[r²SCAN+rVV10] bare α-quartz SiO2(0001), closed by siloxane bridges, reaction Ta(NMe2)5 → Ta(NMe2)4* + NMe2* (dissociative adsorption), 1.44 nm² cell (remark: one edge is a state of the slab's back): computed pre-reaction bandgap of the thin slab with surface states included = 6.52 eV, computed E_gap (thin slab, incl. surface states, TS) = 3.28 eV
[HSE06-D3(BJ)//r²SCAN+rVV10] amorphous Si3N4 with NH2 and NH surface densities of 4.3 and 4.3 nm⁻², etch step (*N)2(*NH)Si(NH2) + HCl(g) → (*N)(*NH)SiCl(NH2) + *NH (HCl breaking the Si-N back bond (to *N)), reaction site: Si, initial bonds to N: 1.71, 1.71, 1.81 and 1.85 Å, bond broken: 1.85 Å, cell area: 1.16 nm² (remark: one patch of a glass that a learned potential made; one site of one small amorphous model; the surface is metastable, as it has a lower form): computed pre-reaction bandgap of the thin slab with surface states = 4.34 eV, slab HOMO energy vs. vacuum before the reaction step = -5.17 eV, lowest unoccupied level of the slab relative to the vacuum level before reaction = -0.83 eV
[HSE06-D3(BJ)//r²SCAN+rVV10] Ge(100)-(2×1), with one Br on each dimer atom, etch step (*Ge)2(*GeBr)GeBr + H2O(g) → (*Ge)2(*GeBr)Ge(OH) + HBr(g) (H2O replacing Br), 1.28 nm² cell (remark: its k-points omit Γ, so the gap may be too wide): computed pre-reaction bandgap of the thin slab with surface states = 1.63 eV, slab HOMO energy vs. vacuum before the reaction step = -6.29 eV, lowest unoccupied level of the slab relative to the vacuum level before reaction = -4.66 eV, computed electronic gap of the thin slab model at the TS geometry, counting surface states = 1.61 eV, computed gap between the highest occupied and lowest unoccupied levels of the thin slab, surface states included, after the step and loss of any gaseous product = 1.65 eV, highest occupied energy level of the slab relative to vacuum after the reaction step and removal of any gaseous product = -6.30 eV